## Cs2HgGeCl6 in Fm-3m
r²SCAN results
lowest optical phonon at the zone centre (negative if imaginary): 41.08 cm⁻¹

## Bi2S3 in R-3c
r²SCAN results
lowest optical phonon at the zone centre (negative if imaginary): 38.76 cm⁻¹
mean electronic relative permittivity: 11.71
long-wavelength refractive index (mean over directions): 3.423
experimental value: Bi2S3 (orthorhombic, Pnma): electronic permittivity 10.9

## InAuPt2 in P4/mmm
r²SCAN results
lowest optical phonon at the zone centre (negative if imaginary): 84.72 cm⁻¹

## Mg2PtO4 in Cmmm
PBEsol results
lowest optical phonon at the zone centre (negative if imaginary): 153.1 cm⁻¹
mean electronic relative permittivity: 4.338
long-wavelength refractive index (mean over directions): 2.083

## CoGeN2 in P6_3/mmc
r²SCAN results
lowest optical phonon at the zone centre (negative if imaginary): 78.25 cm⁻¹

## GaZr6Si in Pm-3
PBEsol results
lowest optical phonon at the zone centre (negative if imaginary): 107.5 cm⁻¹

## Cu2SrSiS3Se in P1
PBEsol results
lowest optical phonon at the zone centre (negative if imaginary): 35.41 cm⁻¹
mean electronic relative permittivity: 7.076
long-wavelength refractive index (mean over directions): 2.660

## RbTlPb2Cl6 in R3
r²SCAN results
lowest optical phonon at the zone centre (negative if imaginary): 38.36 cm⁻¹

## AuRhTe2 in R-3m
MACE-MPA-0 (machine-learned potential) results
lowest optical phonon at the zone centre (negative if imaginary): 45.61 cm⁻¹

## NbHf2C3 in P-3m1
PET-OMat-S (machine-learned potential) results
lowest optical phonon at the zone centre (negative if imaginary): 117.4 cm⁻¹

## TiNi martensite, under +2.4% shear between [100] and [010]
PBEsol results
remark: doubtful: it relaxed to a cell whose proportions differ from the given one's by over 8%
lowest optical phonon at the zone centre (negative if imaginary): 155.0 cm⁻¹

## Bi2O2S in Pnnm, ε_[001] = -0.5%, uniaxial
r²SCAN results
lowest optical phonon at the zone centre (negative if imaginary): 18.75 cm⁻¹

## Cs2Pt in Fm-3m
PBEsol results
lowest optical phonon at the zone centre (negative if imaginary): 55.33 cm⁻¹
mean lattice thermal conductivity at 300 K: 0.851 W/(m K)
mean lattice thermal conductivity at 300 K with a single isotope of each element: 0.851 W/(m K)

## ordered Mg0.5Cd0.5O in R3m, pressure: 8 GPa
r2SCAN+D3(BJ) results
lowest optical phonon at the zone centre (negative if imaginary): 64.35 cm⁻¹

## In3AuBa in I4mm, biaxial ε_∥ = -2%, (110) plane
r²SCAN results
lowest optical phonon at the zone centre (negative if imaginary): 43.84 cm⁻¹

## ordered Ga0.2Al0.8P in I-4, biaxial ε_∥ = +1.6%, (001) plane
PBEsol results
lowest optical phonon at the zone centre (negative if imaginary): 131.4 cm⁻¹
mean lattice thermal conductivity at 300 K: 34.61 W/(m K)
lattice thermal conductivity across the c axis at 300 K: 35.42 W/(m K)
lattice thermal conductivity along the c axis at 300 K: 32.99 W/(m K)
mean lattice thermal conductivity at 300 K with a single isotope of each element: 35.29 W/(m K)

## CdBe2SSe2 in Cmc2_1
PBEsol results
lowest optical phonon at the zone centre (negative if imaginary): 60.51 cm⁻¹
mean electronic relative permittivity: 6.371
long-wavelength refractive index (mean over directions): 2.524

## RbMgN3O6 in R3
r²SCAN results
lowest optical phonon at the zone centre (negative if imaginary): 81.59 cm⁻¹
mean electronic relative permittivity: 2.651
long-wavelength refractive index (mean over directions): 1.628
birefringence (extraordinary less ordinary index): -0.025

## MnBaSb in P4/nmm
HSE06 results
remark: not the ground state
lowest optical phonon at the zone centre (negative if imaginary): 62.39 cm⁻¹

## TaZrP in P-62m
MACE-MPA-0 (machine-learned potential) results
lowest optical phonon at the zone centre (negative if imaginary): 104.7 cm⁻¹

## Pt3Ru2 in R-3m, biaxial ε_∥ = +0.8%, (0001) plane
PET-OMat-S (machine-learned potential) results
lowest optical phonon at the zone centre (negative if imaginary): 51.72 cm⁻¹

## 1T-Gd2CCl2 in P-3m1
SevenNet-l3i5+D3(BJ) (machine-learned potential) results
lowest optical phonon at the zone centre (negative if imaginary): 70.31 cm⁻¹

## CsK2SbO4 in I-4
PBEsol results
lowest optical phonon at the zone centre (negative if imaginary): -31.88 cm⁻¹
mean electronic relative permittivity: 2.821
long-wavelength refractive index (mean over directions): 1.679
birefringence (extraordinary less ordinary index): -0.027

## Ga3InP3As in P3m1
HISS results
lowest optical phonon at the zone centre (negative if imaginary): 57.61 cm⁻¹

## RhCo2Y2Si in C2/m
PBEsol results
lowest optical phonon at the zone centre (negative if imaginary): 99.67 cm⁻¹

## ilmenite SnCdO3, biaxially strained by +2.4% in the (10-10) plane, cell otherwise fixed
r²SCAN results
lowest optical phonon at the zone centre (negative if imaginary): 95.20 cm⁻¹
mean electronic relative permittivity: 4.471
long-wavelength refractive index (mean over directions): 2.115

## CoIr3 in Pm-3m, at the lattice parameters of Ir3Rh
r²SCAN results
lowest optical phonon at the zone centre (negative if imaginary): 96.19 cm⁻¹

## IrLaAs in I4_1md, biaxially strained by +2% in the (100) plane, cell otherwise fixed
PBEsol results
lowest optical phonon at the zone centre (negative if imaginary): 55.11 cm⁻¹

## V4FeMo3 in Fmmm
r²SCAN results
lowest optical phonon at the zone centre (negative if imaginary): 106.6 cm⁻¹

## PdPtZr2 in Cmmm
PBEsol results
lowest optical phonon at the zone centre (negative if imaginary): 38.49 cm⁻¹

## CoTiGe in P6_3/mmc
PBEsol results
lowest optical phonon at the zone centre (negative if imaginary): 62.53 cm⁻¹

## TiSnSiGeO7 in P1
r²SCAN results
lowest optical phonon at the zone centre (negative if imaginary): 94.15 cm⁻¹